Simulation summary

In atom inserted into amorphous Al3O3N, energetically preferred site of each cell, arithmetic mean over cells
functional: HSE06 on r2SCAN geometries
remark: not checked against measurements; a learned potential made the glass; charge or spin leaves the guest in some cells; an electronic state is unsure
E(1+/0) - E_VBM: 4.39 eV

a-In–Ga–Zn–O with cation ratio In:Ga:Zn = 1:3:6, Zn atom (bonded to 4 O; 3.49 Å from the defect) at an O vacancy holding two H (charge 0; as two H on metals; the missing O was bonded to 1 In, 1 Ga and 2 Zn; nearest metals Ga at 1.8 Å, Zn at 1.8 Å, Zn at 2.5 Å, In at 2.9 Å and Zn at 3.5 Å)
functional: HSE06 on r2SCAN geometries
remark: such values missed their lab check; a learned potential made the glass; includes a lasting rearrangement of the glass
⁶⁷Zn quadrupolar coupling constant C_Q: -16.5 MHz

Ge at the Σ5 (310)[001] symmetric tilt grain boundary in fcc Cu, one solute atom per 0.81 nm²
functional: r²SCAN
remark: only its sign was checked against measurements
effect of solute on work of separation, per solute atom, Rice-Wang (positive = cohesion-enhancing, negative = embrittling), without solute rearrangement to other surface sites: -0.56 eV
change in work of separation per area, solute retained at the site exposed by cleavage: -0.11 J m⁻²

gas-phase dissociative electron attachment e⁻ + GeCl(NMe2)2 → GeCl(NMe2) + NMe2⁻
functional: ωB97M-V//ωB97X-D3(BJ)
remark: not checked against measurements
thermochemical onset at 0 K: 0.39 eV

the gas-phase dissociative ionization e⁻ + Cu(O2CH) → Cu⁺ + O2CH + 2 e⁻
functional: CCSD(T)//ωB97X-D3(BJ)
remark: not checked against measurements
thermochemical onset at 0 K: 11.60 eV

bare Al(111), reaction MoO2Cl2 → MoOCl2* + O* (dissociative adsorption), 1.10 nm² cell
functional: rev-vdW-DF2//r2SCAN+rVV10
remark: not checked against measurements
product energy referenced to the separated reactants, at the energetically preferred site found: -3.63 eV

aqueous conversion of [In(HP2O7)(OH)(H2O)3]⁻ (octahedral, singlet, ligand bound by 2 phosphoryl O, protonated at phosphoryl O) to [In(HP2O7)(OH)(H2O)2]⁻ (trigonal bipyramidal, singlet, ligand bound by 2 phosphoryl O, protonated at phosphoryl O), balanced by liquid water; ligand, in any protonation state: pyrophosphate
functional: PBE0-D3(BJ)/SMD//B3LYP-D4 with no outer waters
remark: not checked against measurements
standard Gibbs free energy change at 25 °C: 12.3 kJ mol⁻¹

bixbyite In2O3, O-site N complexed with O-site N (N_O–N_O), charge +3, spin 1/2, about C1 symmetry, nucleus: In with 5 O at 2.09 to 2.18 Å, 3.58 Å from the atom with the most spin
functional: DD-PBE0 on HSE06 geometries
remark: the isotropic part lacks core polarization
indium-115 isotropic HFC constant: 9.91 MHz
anisotropic ¹¹⁵In hyperfine interaction constant b (A∥ = a + 2b): 1.77 MHz

aqueous cleavage of the Si-N bond of Si(NH2)3-NH2 (a cluster model of silicon nitride) by NH2OH (by its O), extra explicit waters: 3, etchant: 1 M, mechanism: associative
functional: DLPNO-CCSD(T)/CBS//B3LYP-D4 plus ωB97M-V/SMD solvation
remark: this method missed its lab check
Gibbs free energy of association of the separated reactants into the reactant complex at 25 °C: 15.9 kJ mol⁻¹
G_rel of the 1st TS (forming Si–O bond, 25 °C, zero at separated reactants): 68.8 kJ mol⁻¹
Gibbs free energy of the intermediate (adduct) relative to the separated reactants at 25 °C: 1.0 kJ mol⁻¹
ΔG(isolated reactants → transition state 2) for cleavage of the Si–N bond at 25 °C: 6.8 kJ mol⁻¹
ΔG of the product complex vs. separated reactants (25 °C): -41.4 kJ mol⁻¹

V_O in low-density a-InGaZnO4 (4.75 g/cm³), simulation cell of 168 atoms, sample ID 4
functional: HSE06 (relaxed in HSE06) + transition-state theory with r2SCAN prefactors
remark: a learned potential made the glass; not checked against measurements; corrected for the glass's own relaxation
common logarithm of the defect's effective diffusion coefficient in cm² s⁻¹, 100 °C, EF = EC, trapping at charge 0 included: -25.9
common logarithm of the defect's effective diffusion coefficient in cm² s⁻¹, 200 °C, EF = EC, trapping at charge 0 included: -20.6
common logarithm of the defect's effective diffusion coefficient in cm² s⁻¹, 300 °C, EF = EC, trapping at charge 0 included: -17.3
common logarithm of the defect's effective diffusion coefficient in cm² s⁻¹, 400 °C, EF = EC, trapping at charge 0 included: -14.9

gaseous Co(O2CH), name: (formato)cobalt
functional: ωB97M-V without VV10//ωB97X-D3(BJ)
total dipole moment: 2.86 D

bare Ru(0001), (dimethylamino)dimethyl(octyl)silane adsorbed, 1.57 nm² cell
functional: transition-state theory on r2SCAN+rVV10
remark: crowded by its periodic images
Arrhenius Ea for molecular desorption at 250 °C: 2.49 eV
log10 of the frequency factor for molecular desorption in s⁻¹ at 250 °C: 21.5
log10 of the first-order rate constant for molecular desorption in s⁻¹ at 150 °C: -8.2
log10 of the first-order rate constant for molecular desorption in s⁻¹ at 250 °C: -2.5
log10 of the first-order rate constant for molecular desorption in s⁻¹ at 350 °C: 1.4
log10 of the first-order rate constant for molecular desorption in s⁻¹ at 450 °C: 4.1